Computed values

- Br1 Cl1 F1 La1 (R3m): DFT-HSE06 calculated band-gap energy 5.33 eV
- TaAgAu4 (P4/mmm): DFT-r2SCAN optical absorption per unit volume of a small spherical particle in water between 400 and 700 nm 21 μm²/μm³, optical absorption per unit volume of a small spherical particle in water between 700 and 1350 nm 3.2 μm²/μm³
- ordered SnSe₁.₅S₀.₅ (Pmn2₁): r2SCAN+rVV10 formation energy -0.46 eV atom⁻¹
- Co1 Ge1 Rh1 (P4/nmm): DFT-r2SCAN average net Bader charge per Co atom 0.15 e, average net Bader charge per Rh atom -0.33 e, average net Bader charge per Ge atom 0.18 e
- Cr1 Sb2 Ti8 (Immm): DFT-r2SCAN number of 3d electrons per titanium atom in filled states 3.0, centre of gravity of the occupied Ti 3d states with respect to the Fermi energy -1.48 eV, number of 3d electrons per chromium atom in filled states 5.3, centre of gravity of the occupied Cr 3d states with respect to the Fermi energy -1.67 eV, number of 5s electrons per antimony atom in filled states 1.5, centre of gravity of the occupied Sb 5s states with respect to the Fermi energy -10.80 eV
- H1 I1 Pb1 Se1 (P6₃mc): r2SCAN+rVV10 EFG Vzz (Pb) 6.64 ×10²¹ V/m², EFG asymmetry parameter η at the Pb site 0.00, EFG Vzz (H) 1.70 ×10²¹ V/m², EFG asymmetry parameter η at the H site 0.00, magnitude of the H quadrupole coupling constant 0.118 MHz, highest zero-field quadrupole resonance frequency of the H nuclei 0.088 MHz
- Ag9In2Sn (P4/mmm): DFT-r2SCAN interband contribution to ε2 at 3 eV 6.8, interband contribution to ε2 at 5 eV 4.0
- alpha-Sm₂S₃: r2SCAN shifted to the HSE06 gap (remark: 4f levels left out) calculated offset of the absorption onset above the band gap 0.55 eV, optical absorption edge at 10 μm⁻¹ (direct transitions only) 2.98 eV, linear absorption coefficient (direct transitions, 589 nm) 1.0 per μm, ideal solar cell efficiency η (thickness L = 0.5 μm, direct absorption) 13.1 %
- CaRh4Ge2 (P42/mnm): DFT-r2SCAN density of states at the Fermi energy 0.62 per eV per atom
- H2 I1 Na1 Se1 (Pmma): r2SCAN+rVV10 shifted to the HSE06 gap RI at 589 nm (along a) 1.76, nb(589 nm) 1.87, n (E ∥ c, λ = 589 nm) 1.98
- In9 Sc1 Y2 (P4/mmm): DFT-r2SCAN average volume per atom 24.0 Å³ per atom
- Ca2SnSb4 (P-4m2): r2SCAN+rVV10 density of states at the Fermi energy 0.31 per eV per atom